DFT results

Au7CuIn2Sb2 [Fmmm, #69], Zn dopant on an Au site (6-fold site), 1 in every 14 substituted by PBEsol -> lattice parameter a 5.535 Å, unit-cell parameter b 5.587 Å, cell parameter along the c axis 33.01 Å, average nearest-neighbor distance at the 6-coordinate dopant site 2.753 Å, change in cell volume per atom -0.702 %